Ir (iridium) in Fm-3m, in tension along [100], other stresses relaxed by r²SCAN (remark: past the first instability in r2SCAN) => distance between the Ir-Ir neighbours that the load stretches most (at 12.5% tensile strain) 2.857 Å, distance between the Ir-Ir neighbours that the load stretches most (at 15% tensile strain) 2.888 Å, distance between the Ir-Ir neighbours that the load stretches most (at 17.5% tensile strain) 2.918 Å, distance between the Ir-Ir neighbours that the load stretches most (at 20% tensile strain) 2.950 Å, distance between the Ir-Ir neighbours that the load stretches most (at 22.5% tensile strain) 2.983 Å, distance between the Ir-Ir neighbours that the load stretches most (at 25% tensile strain) 3.016 Å